First-principles data

* film of Nb2Se3 on AlGaN2(000-1): r2SCAN meta-GGA interfacial energy 1.55 J m⁻²
* film of Ru on F-terminated diamond(110): r2SCAN meta-GGA interfacial energy -1.56 J m⁻²
* ScCu2Ga on 6H-SiC(0001): r2SCAN meta-GGA interfacial energy 1.16 J m⁻²
* V5Si3 on diamond(111): r2SCAN meta-GGA interfacial energy 3.52 J m⁻²
* film of ZrGe on α-Ga2O3(11-20): r2SCAN meta-GGA interfacial energy -3.39 J m⁻²
* film of TaTe2 on c-BN(110): r2SCAN meta-GGA interfacial energy 3.34 J m⁻²
* film of Ca on CdS(10-10): r2SCAN meta-GGA interfacial energy -5.03 J m⁻²
* film of Ti3Ir on ZnS(001): r2SCAN meta-GGA interfacial energy -0.02 J m⁻²
* film of ScPt on ZnO(000-1): r2SCAN meta-GGA interfacial energy -3.84 J m⁻²
* film of LaPb3 on O-terminated diamond(111): r2SCAN meta-GGA interfacial energy -2.63 J m⁻²
* Mo on InGaP2(110): r2SCAN meta-GGA interfacial energy 0.99 J m⁻²
* film of Os on GaP(110): r2SCAN meta-GGA interfacial energy 1.56 J m⁻²
* film of Nb5Si3 on Si(111), with interfacial P: r2SCAN meta-GGA interfacial energy 1.12 J m⁻²
* film of Eu on diamond(001): r2SCAN meta-GGA interfacial energy 3.26 J m⁻²
* film of PtZn on ZnO(000-1): r2SCAN meta-GGA interfacial energy 1.39 J m⁻²
* film of Ta2C on AlGaN2(000-1): r2SCAN meta-GGA interfacial energy -0.53 J m⁻²
* film of ErAs on Si(111): r2SCAN meta-GGA interfacial energy 0.24 J m⁻²
* film of ZrW2 on AlN(000-1): r2SCAN meta-GGA interfacial energy 1.77 J m⁻²
* film of Ti5Si3 on Si(001), with interfacial Ca: r2SCAN meta-GGA interfacial energy 0.70 J m⁻²
* film of Ni3Si on Si(110), with interfacial B: r2SCAN meta-GGA interfacial energy 0.64 J m⁻²
* ZrSi2 on Si(110), with segregated Zn: r2SCAN meta-GGA interfacial energy 1.24 J m⁻²
* film of Pt2Si on 3C-SiC(001): r2SCAN meta-GGA interfacial energy 1.26 J m⁻²
* film of ScPd3 on β-Ga2O3(100): r2SCAN meta-GGA interfacial energy -0.97 J m⁻²
* film of V2B3 on SiGe(001): r2SCAN meta-GGA interfacial energy 1.84 J m⁻²